[revTPSS] orthorhombic ordered AlSnSe0.5S1.5 [Fmm2] (remark: doubtful: it includes the strain energy of another functional's geometry): energy relative to the composition-weighted average of AlSnS2 and AlSnSe2 in their I4/mcm forms = -0.939 meV atom⁻¹